gas-phase reaction Ru(C6H6) + Si(OH)(NH2)3 → RuH(OSi(NH2)3)(C6H6), second reactant: a molecular model of a silanol on nitride; surface modeled: silicon nitride | ωB97X-D3(BJ) (ωB97X-V for some structures) (remark: the new group bends back onto the metal, which a surface may not allow) | ZPE correction to ΔH_rxn 8.2 kJ/mol